DFT results

- triclinic Ga₄SeS₅ (P1): PBE+D4 electron band mass 0.21 m₀
- double perovskite Ba₂ZnMoO₆(110) surface, 8.7 Å film: PBEsol (remark: doubtful: it includes the strain energy of another functional's geometry) surface energy γ 1.04 J/m2